Simulation summary

crystal	symmetry	method	formation energy [eV per atom]
Ag2SnSb	R3m	MACE-MPA-0 (machine-learned potential)	0.07
Sr2TeCl2	P-3m1	r²SCAN	-2.51